First-principles data

Formula, Theory, Remark, Result
rhombohedral Sb(0001)/orthorhombic Sn2S3(001), r²SCAN+rVV10, this method failed a lab check: work of separation, work of separation W_sep 0.26 J m⁻²
P63/mmc BN(0001) on Fm-3m Cu(111), r²SCAN+rVV10, an idealized interface; this method failed its lab check, frozen-ion inverse interfacial capacitance 0.2 m²/F; clamped-ion EOT penalty 0.1 angstrom
crystalline HfTi gate on amorphous HfO2, r2SCAN, a learned potential made the glass, "Φ_m,vac (separated metal slab) 3.798 eV; unrelaxed W_sep 4.813 J m⁻²"
amorphous Sr0.6B0.4O0.73N0.31 in contact with GaSb, dielectric-dependent PBE0, a learned potential made the glass; this method failed its lab check, theoretical dielectric film band gap (E_g) 4.892 eV
P63/mmc Ru(10-10) on P-4m2 CdZnTe2(100) [zincblende (110)], r²SCAN+rVV10, this method failed a lab check: work of separation, work of separation W_sep 2.16 J m⁻²
hexagonal SrPd5(10-10)/orthorhombic KCuO2(010), r²SCAN+rVV10, this method failed a lab check: work of separation, work of separation W_sep 0.90 J m⁻²
tetragonal HfSiS(001)/hexagonal CaIn2P2(0001), r²SCAN+rVV10, -, minimum distance across the interface d_min 2.67 angstrom; interface dipole potential step ΔV 0.20 eV
cubic NaF(100)/tetragonal Na2HgO2(110), r²SCAN+rVV10, -, work of separation W_sep 0.69 J m⁻²; minimum distance across the interface d_min 2.37 angstrom; interface dipole potential step ΔV -0.44 eV
orthorhombic IrSi(010)/tetragonal AlInP2(100) [zincblende (110)], r²SCAN+rVV10, -, minimum distance across the interface d_min 2.28 angstrom; interface dipole potential step ΔV 0.13 eV
tetragonal Sn(101)/orthorhombic P(010), r²SCAN+rVV10, -, minimum distance across the interface d_min 3.09 angstrom; interface dipole potential step ΔV -0.42 eV
β-silicon nitride-structured Si3N4(0001)–Pt(111) interface, r²SCAN+rVV10, -, vertical distance across the interface 1.66 angstrom
Al0.75Ga0.25As0.6875Sb0.3125/InxGa1−xAs (x = 0.4375) heterojunction on a (001) GaAs substrate, HSE06 with spin–orbit coupling, -, CBO (In0.4375Ga0.5625As − Al0.75Ga0.25As0.6875Sb0.3125) -0.541 eV; VBO (Al0.75Ga0.25As0.6875Sb0.3125 − In0.4375Ga0.5625As) -0.014 eV; theoretical bandgap of Al0.75Ga0.25As0.6875Sb0.3125 1.339 eV; theoretical bandgap of In0.4375Ga0.5625As 0.784 eV
In0.375Al0.625As0.4375Sb0.5625/GaAs1−xSbx (x = 0.625) heterojunction on a (001) GaP0.25Sb0.75 substrate, HSE06 with spin–orbit coupling, -, CBO (GaAs0.375Sb0.625 − In0.375Al0.625As0.4375Sb0.5625) -0.436 eV; VBO (In0.375Al0.625As0.4375Sb0.5625 − GaAs0.375Sb0.625) -0.224 eV; theoretical bandgap of In0.375Al0.625As0.4375Sb0.5625 1.269 eV; theoretical bandgap of GaAs0.375Sb0.625 0.609 eV
β-(AlxGa1−x)2O3 (x = 0.625)/β-AlGaO3 heterojunction on a (001) β-Al1.25In0.25Ga0.5O3 substrate, a dielectric-dependent hybrid with spin–orbit coupling, -, CBO (β-AlGaO3 − β-Al1.25Ga0.75O3) -0.202 eV; theoretical bandgap of β-Al1.25Ga0.75O3 6.492 eV; theoretical bandgap of β-AlGaO3 6.187 eV
"La5Si3/Si(001) stack, with interfacial Ag", r²SCAN with HSE06 band edges, this method failed its lab check, n-type barrier height 0.25 eV; p-type barrier height 0.87 eV
β-(AlxGa1−x)2O3 (x = 0.375)/β-(AlxGa1−x)2O3 (x = 0.25) heterojunction on a (−201) β-Al1.5Ga0.5O3 substrate, a dielectric-dependent hybrid with spin–orbit coupling, -, CBO (β-Al0.5Ga1.5O3 − β-Al0.75Ga1.25O3) -0.256 eV; theoretical bandgap of β-Al0.75Ga1.25O3 6.102 eV; theoretical bandgap of β-Al0.5Ga1.5O3 5.748 eV